Computed values

| Crystal | Symmetry | System | Theory | Remark | Result |
|---|---|---|---|---|---|
| a-In–Ga–Zn–O with cation ratio In:Ga:Zn = 2:3:1 | - | O atom (bonded to 1 In and 2 Ga; 3.55 Å from the defect) at interstitial H (charge -1; as a hydroxyl; nearest metals Zn at 2.4 Å, Zn at 2.5 Å, In at 2.6 Å, Ga at 2.9 Å and Ga at 3.3 Å) | HSE06 on r2SCAN geometries | such values missed their lab check; a learned potential made the glass; metals trap two of the electrons, and in HSE06 such forms are almost never as stable as charge +1; includes a lasting rearrangement of the glass | quadrupole coupling C_Q of ¹⁷O 4.64 MHz |
| amorphous In-Ga oxide (In:Ga = 1:5) | - | Ga atom (neighbours O at 1.87, 1.90, 1.96 and 1.98 Å; H at 1.61 Å; nearest metal Ga at 2.75 Å; 1.61 Å from the defect) at an O vacancy with two H 3.9 and 4.1 Å away (charge 0; as two H on metals; the missing O was bonded to 3 Ga; the metals nearest to the vacant site are Ga at 2.1 Å, Ga at 2.1 Å, Ga at 2.8 Å, Ga at 2.9 Å and Ga at 2.9 Å) | r²SCAN | not checked against measurements; a learned potential made the glass; includes a lasting rearrangement of the glass; with the core hole its sign may differ | initial-state Ga 1s binding-energy shift (relative to its element's mean in the defect-free film) -0.58 eV; initial-state Ga 1s binding-energy shift (relative to the same atom without the defect) -0.68 eV |
| 2H-AlN | - | gallium atom occupying an aluminum lattice site neighboring a lithium atom occupying an aluminum lattice site (GaAl–LiAl), charge 0, spin 1, about Cs symmetry, nucleus: Ga with 4 N at 1.92 to 1.95 Å, part of the defect, 3.17 Å from the atom with the most spin | r2SCAN on HSE06 geometries | the isotropic part lacks core polarization; in a test radical the isotropic part was over 25% off the all-electron value | isotropic ⁶⁹Ga hyperfine coupling a -45.6 MHz; axial ⁶⁹Ga hyperfine coupling b (A∥ = a + 2b) -0.76 MHz |
| (2×1)-reconstructed Si(100) surface with each dimer atom capped by a single H | - | etch step (*Si)2(*SiH)SiH + F2(g) → (*Si)(*SiH)SiHF + *SiF (F2 breaking the Si-Si back bond; doped with As; As in place of a subsurface Si, two bonds from the site), 1.18 nm² cell | r2SCAN+rVV10 | not checked against measurements; a state is metallic, and so sensitive to the k-mesh; for very heavy doping, and the dopant's effect is uncertain by about 0.1 eV | reaction energy (from the separated reactants to the product) -6.84 eV |
| BN | F$\bar{4}$3m | N PKA, bonded to 4 B, 184-atom cell at 0 K, kicked along [0.32 -0.48 1], 26° from pointing at a bonded neighbour, on a line that passes 0.6 Å from the N atom 4.4 Å ahead | r2SCAN molecular dynamics | - | greatest kinetic energy of any other atom (after a recoil of 11.9 eV) 2.9 eV; greatest kinetic energy of any other atom (after a recoil of 17.2 eV) 4.5 eV; greatest kinetic energy of any other atom (after a recoil of 24.8 eV) 6.6 eV; greatest kinetic energy of any other atom (after a recoil of 29.7 eV) 7.9 eV; greatest kinetic energy of any other atom (after a recoil of 35.7 eV) 9.5 eV; greatest kinetic energy of any other atom (after a recoil of 42.8 eV) 11.0 eV |
| cation–anion codoped Pca2₁ Hf$_{0.5}$Zr$_{0.5}$O$_2$ (Al on 6.25% of cation sites, H on 3.12% of anion sites) | - | stress-free, one quasi-random Hf15Zr15Al2O62H2 cell, single domain, axis 1 the long one and 3 along the polarization as counted from fluorite | r2SCAN+rVV10 | not checked against measurements | elastic constant C44 86 GPa; elastic constant C55 76 GPa; elastic constant C66 114 GPa |
| Ru(0001)-(1×1)-H with H in all fcc hollows | - | C atom (in a molecule with no bond to the surface; bonded to 3 H and Si; one of 3 alike) of intact adsorbed SiMe3(NMe2), coverage 0.99 per nm² | RPBE ΔSCF on r2SCAN+rVV10 geometries | its lab check passed, but had no case like this; the hole is probably overscreened in this small cell | core-level C 1s binding energy (from the Fermi level, calibrated to one measured line) 283.86 eV |
| RuTi | Pm$\bar{3}$m | iridium atom occupying a titanium lattice site (IrTi), rich limits set by the pure elements or spontaneous vacancies, ignoring other compounds | r²SCAN | not checked against measurements | solution energy (Ru-rich, Ir from bulk Ir) 1.04 eV; solution energy (Ti-rich, Ir from bulk Ir) 2.73 eV |
| intermediate species in the vapor-phase ligand exchange of CoCl$_2$ with AlH(CH$_3$)$_2$ producing CoHCl and Al(CH$_3$)$_2$Cl | - | quartet, with both the old and the new bonds | r2SCAN-D4//ωB97X-D3(BJ) | not checked against measurements | enthalpy at 298 K relative to the separated reactants -157.4 kJ/mol |
| O$_2$* → 2 O* over hfac-covered Ir(111) at an hfac density of 1.9 nm⁻² | - | 1.61 nm² cell, hfac: hexafluoroacetylacetonate | RPBE//rev-vdW-DF2 | not checked against measurements | reaction energy (each species adsorbed separately) -2.13 eV |
| polar Pca2_1 Hf$_{0.5}$Zr$_{0.5}$O$_2$(111) slab between the (0001) faces of two ruthenium electrodes shorted together | - | 6 cation planes thick, ordered alloy, hcp Ru strained to fit the film, abrupt single-domain model, polarization counted from cubic fluorite, with V in place of all the outermost cations and 1/2 O added for each outermost cation at its top interface, polarized away from the top interface, at the interface that the polarization points toward | r2SCAN+rVV10 | not checked against measurements | areal density of contacts from the film's Hf to the electrode's Ru 13.3 per nm²; shortest length of contacts from the film's Hf to the electrode's Ru 3.00 Å; mean length of contacts from the film's Hf to the electrode's Ru 3.31 Å |
| La$_2$O$_3$(0001) (hexagonal, hydroxylated, 10.0 OH/nm²) | - | band of the symmetric La-O stretch of OH bonded to Hf and two La (mixed with the skeletal bend at Hf bonded to three Cl and three O; one mode per cell) at the reacting site after the step O-H* + HfCl4 → O-HfCl3* + HCl, 1.2 nm² cell | r2SCAN+rVV10 | one of several forms of this termination; the product may have lower forms | mean length of the stretching bonds 2.535 Å; Cartesian force constant between the bond's two atoms (along the bond) 2.5 eV/Å² |
| hydroxylated bixbyite Y$_2$O$_3$(111) (3.1 bridging OH nm⁻²) | - | reaction O-H* + O-Y(C5H5)2* → (O)2Y(C5H5)* + CpH (later ligand exchange; following O-H* + YCp3 → O-Y(C5H5)2* + CpH; the grafted Y is bonded to one O and one OH of the surface), 1.94 nm² cell | ωB97M-V//r2SCAN+rVV10 | not checked against measurements | reaction energy (to the separated products) 1.63 eV; reaction energy (to the separated products, at the best site found) 1.51 eV; reaction energy (to the adsorbed products, before desorption) 1.78 eV |
| γ-InSe in space group R3m with Zn on 6.25% of its In sites, N(Zn) = 1.1×10²¹ cm⁻³ | - | bulk layered crystal, periodic array of neutral dopants, site beside 3 Se and 1 In (in its layer's lower half, along z), at the undoped r2SCAN+rVV10 lattice, site symmetry 3m, no spin-orbit coupling | r2SCAN on r2SCAN+rVV10 geometries | not checked against measurements; another form is close in energy, and other methods may prefer it | number of free holes per dopant 1 |
| SiO$_2$ on biaxially strained Si$_{0.75}$Ge$_{0.25}$(001) (in-plane lattice constant of Si) | - | Si dangling bond (backed by two Si and one Ge, a model of the Pb1 centre) near the interface, 1.0 Å into the Si0.75Ge0.25 from interface 1, total charge 0, reaction: Si• + H2S → Si-SH + H | RPBE | one path at one site in one model; an end point may not be fully relaxed; not checked against measurements | forward barrier 1.84 eV |
| additional rhodium atom in the amorphous AlN matrix | - | Fermi level at mid-gap | DD-PBE0 on r2SCAN geometries | not checked against measurements; a learned potential made the glass; no lower charge was tried | most stable charge state 0.00 e |